Computed values

a-InGaZnO₄ cooled at a rate of 3 × 10¹² K/s, O atom (bonded to 3 In and 1 Ga; 3.37 Å from the defect) at interstitial H (charge -1; as H on metal; nearest metals In at 1.7 Å, Zn at 2.5 Å, Ga at 2.7 Å, Ga at 2.7 Å and Ga at 3.6 Å) / LAK on r²SCAN geometries (remark: such values missed their lab check; a learned potential made the glass; usually not the lowest form at this charge; includes a lasting rearrangement of the glass) / electric quadrupole coupling constant C_Q of the O-17 nucleus: 2.79 MHz